Simulation summary

crystal	symmetry	system	method	result
monoclinic BeInAl₂SiN₅(1 0 1) surface	P2₁	-	DFT-r2SCAN	surface energy 1.88 J m⁻²
monoclinic TiTeF₈	P2₁/c	-	r2SCAN+rVV10	E_f -2.96 eV per atom
rhombohedral NaLi₂MnAl₃O₇	R3m	-	r2SCAN+U	ρ_calc 3.77 g/cm^3; E_hull (compound itself excluded from the hull) 57 meV per atom
monoclinic La₅Ni₂As	P2₁/m	nonmagnetic calculation	DFT-r2SCAN	ρ_calc 6.84 g/cm^3; cohesive energy per atom 4.54 eV per atom; D(EF) 0.95 per eV per atom
tetragonal MnTiN	P4/nmm	double counting: fixed, bands: r2scan, kelvin: 600	r2SCAN+DMFT at 600 K with a fixed double counting, paramagnetic	calculated paramagnetic-phase band gap from dynamical mean-field theory 0.0 eV; largest PM-state long-lived site magnetic moment along one axis calculated with DMFT 0.87 μ_B; largest DMFT instantaneous local moment m_inst along the spin quantisation axis 2.28 μ_B
trigonal TiTa₂Co₉	P3̄m1	-	DFT-r2SCAN	shear elastic modulus 79 GPa; E 213 GPa
monoclinic Ba₃Sn₃Bi₄	P2₁/m	-	DFT-r2SCAN	E_f -0.64 eV per atom
trigonal Al₂IrO₆(101̄3) surface	P3̄1c	-	DFT-r2SCAN	surface energy 1.19 J m⁻²